Computed values

an isolated Ru adatom on one Zn layer pseudomorphic with Cu(100) was studied in RPBE (remark: the same calculation in r2SCAN+rVV10 missed its lab check on metal adatoms; the adatom is metastable, as it's lower once it enters or rearranges the surface; the adatom is partly embedded, or the surface buckles under it; functionals disagree on its spin; the added element's arrangement is assumed), where its atomic adsorption energy with respect to the isolated atom (negative means binding) equals -3.993 eV. Within r2SCAN+rVV10, a single Cu adatom on the Ru(0001) surface whose outermost layer is one-quarter Pb (remark: this method missed its lab check on metal adatoms; the slab's magnetism may be an artefact; the added element's arrangement is assumed) is found to have an atomic adsorption energy with respect to the isolated atom (negative means binding) of -3.301 eV.